Simulation summary

Compound, Symmetry, Functional, Computed VBM–CBM gap [eV]
Al₃Au₅, Cm, r2SCAN, 0.00
CeCaK₂F₈, I-4m2, HSE06, 4.66